Simulation summary

| compound | space group | system | functional | remark | result |
|---|---|---|---|---|---|
| HgLi4Na2Pb | P4/mmm | +1.6% (001) biaxial strain, out-of-plane dimension fixed | PBE+D3(BJ)+SOC | - | N(E) within ~0.2 eV of E_F 0.410 states/eV per atom |
| ordered Zr0.5Ti0.5Si | Pmmm | P = 4 GPa | PBE | doubtful: the k-mesh, or the interpolation on it, may be too coarse | N(E) within ~0.2 eV of E_F 0.492 states/eV per atom; avg. Fermi velocity v_F 4.926 10⁵ m/s |